DFT results

With MACE-MPA-0 (machine-learned potential), we obtain for Nb$_4$CN$_3$ [No. 25] a formation energy per atom of -0.8 eV per atom.
Calculations on Cd$_3$Zn$_3$SeTe$_5$ [No. 156] with LDA yield a formation energy per atom of -0.4 eV per atom.
With r2SCAN, we obtain for Ga$_2$Cu$_2$ZrLu [No. 187] a formation energy per atom of -0.5 eV per atom.
With SOGGA, we obtain for AgLiIn2Se4 [I-4] a formation energy per atom of -0.6 eV per atom.